Calculated properties

[HSE06 at r2SCAN's lattice] monoclinic hafnium oxide, S–Ca complex (SO–CaHf), charge +2, at a 3-fold site of O, C1 symmetry: interatomic distance d_S–O from the defect S, averaged over 2 adjacent O atoms = 1.626 Å